First-principles data

RuFeCTe [Pmn21, orthorhombic], nanosheet, 1-layer-thick film
functional: PBE+D3(BJ)
net spin moment: 0.39 Bohr magnetons per atom

Sn2SSeTe2 [P3m1, trigonal], V_Te (q = 0) (site 1 of 2), 24-atom supercell
functional: SCAN
electronic DOS in a window of about ±0.4 eV centered on the Fermi energy: 0.381 states/eV per atom

Cd2HgTe3 [P3m1]
functional: DFT-PBEsol
lattice parameter a: 4.600 Å
cell length c: 11.25 Å

CsSrBr2Cl [Pm, monoclinic]
functional: DFT-HSE06
remark: doubtful: it includes the strain energy of another functional's geometry
CsSrCl3–CsSrBr3 mixing energy (Cm endmembers as reference): -1.149 meV per atom

(001)-oriented α-cristobalite silicon(IV) oxide surface [P41212, tetragonal], film thickness 7.1 Å
functional: DFT-PBE
mean nearest-neighbour distance: 1.588 Å
film thickness (nucleus to nucleus): 6.270 Å
shortest nearest-neighbor distance: 1.523 Å

ordered Ge0.75Si0.25O2 [C2/m, monoclinic], Bi_Ge (site 2 of 2), 16.7% Bi doping
functional: DFT-PBEsol
calculated E_LUMO − E_HOMO: 0.000 eV

C2/c clinoferrosilite (iron(II) metasilicate), (001) surface, film thickness 9.9 Å
functional: r²SCAN+rVV10
largest single-site spin moment (m_max): 3.453 μ_B

PtBiSb [R3, rhombohedral], In_Sb (site 2 of 2), 1 of 8 replaced
functional: DFT-PBEsol
electronic DOS in a window of about ±0.4 eV centered on the Fermi energy: 0.359 states/eV per atom

Au4In7Sb [Amm2, orthorhombic], V_In (q = 0) (site 2 of 5), 24-atom supercell
functional: LAK
electronic DOS in a window of about ±0.4 eV centered on the Fermi energy: 0.325 states/eV per atom

W3MoSi8 [Cmmm], (010) surface, 3.9 Å film
functional: DFT (LDA)
remark: doubtful: it includes the strain energy of another functional's geometry
γ_surf: 2.68 J/m^2

ordered Hf0.75Ti0.25S2 [P2/m, monoclinic], V_S (q = 0) (site 1 of 4), 24-atom supercell, referenced to the pure elements
functional: DFT (LDA)
remark: doubtful: it includes the strain energy of another functional's geometry
formation enthalpy: 3.98 eV

Hf8C5 [R-3m, rhombohedral], V_C (q = 0) (site 3 of 3), 26-atom supercell
functional: DFT-PBEsol
average outward relaxation of the first-neighbor shell around the defect: 0.052 Å
largest host-atom relaxation distance: 0.056 Å